DFT results

According to r²SCAN, V₅RhSi₂ (#115) (cell parameters taken from V₅RhGa₂) has a bulk resistivity at room temperature of 56.3 uOhm cm.
According to SCAN+rVV10, ZrSn₂S₃Se₃ (#156) has a volume of 24.6 Å3/atom.
At the HSE level, TaTi₂Mo₅ (#139) shows a density of electronic states g(E) within roughly 0.2 eV on either side of the Fermi level of 0.984 states/eV per atom.
At the rVV10 level, SnSiC (#164) (ε_[11̄00] = +1.5%, uniaxial) shows a density of electronic states g(E) within roughly 0.2 eV on either side of the Fermi level of 0.106 states/eV per atom.
According to rVV10, Ca₂CdI₂Br₄ (#12) has a volume of 34.0 Å3/atom.
At the HSE level, Be₃MgS₂Se₂ (#160) shows a theoretical smallest direct gap of 3.787 eV and a reciprocal of the direction-averaged inverse hole effective mass of 0.567 mₑ.
At the GGA-PBEsol level, TiMoSb (#107) shows a volume of 17.0 Å3/atom.
According to PET-OMAD-S (machine-learned potential), alpha-rhombohedral B (at a pressure of 5 GPa) (remark: without LO-TO splitting) has a top zone-centre optical mode of 1173 1/cm.
At the GGA-PBEsol level, ordered In₀.₄Al₀.₆P (#119) shows an electron effective mass m* of 0.37 mₑ.
According to MACE-MPA-0 (machine-learned potential), BiInS3 (R-3) has an incompressibility of 63 GPa.
When unstrained V2O3 (R-3c) is measured, the ordered moment is 1.2 μB (for V). According to SOGGA11, corundum-type V₂O₃ (uniaxial [0001] strain of +2.4%, laterally clamped) has a density of electronic states g(E) within roughly 0.2 eV on either side of the Fermi level of 0.656 states/eV per atom, a spin polarisation in the vicinity of the Fermi level of 54.20 % and a largest single-site spin moment (m_max) of 1.085 μ_B.
At the evGW0@r2SCAN level, Ga4SnAs2Se (I-42m) shows a theoretical band gap of 1.02 eV.
According to rev-vdW-DF2, Pd3In (Pm-3m) (+1.6% uniaxial strain along [110]) (remark: without LO-TO splitting) has a top zone-centre optical mode of 198 1/cm.
At the HSE level, TiAuSi2 (P4/mmm) shows a density of electronic states g(E) within roughly 0.2 eV on either side of the Fermi level of 0.354 states/eV per atom and a mean Fermi speed of 5.953 10⁵ m/s.
At the GGA-PBEsol level, NbNi (#123) shows a volume of 13.7 Å3/atom.
According to r²SCAN, PtSi₂ (#64) has a volume of 15.5 Å3/atom.